Computed values

formula & method & remark & thermodynamic threshold (T = 0 K) [eV] \\
\hline
dissociative electron attachment to gas-phase AlI$_2$ yielding I⁻ and AlI & B2GP-PLYP-D3(BJ)//ωB97X-D3(BJ) & not checked against measurements & -1.21 \\
gas-phase dissociative ionization e⁻ + SnH(NMe2) → SnH⁺ + NMe2 + 2 e⁻ & B2GP-PLYP-D3(BJ)//ωB97X-D3(BJ) & not checked against measurements & 10.05 \\